Task: estimate the PBEsol result for monoclinic fergusonite lutetium orthoniobate (+2% [010] uniaxial strain, lateral dimensions fixed).
Answer: harmonic average of the effective mass of holes over crystal directions 1.731 mₑ, strain energy E_s 3.400 meV per atom and applied uniaxial stress (σ > 0 for tension) 4.518 GPa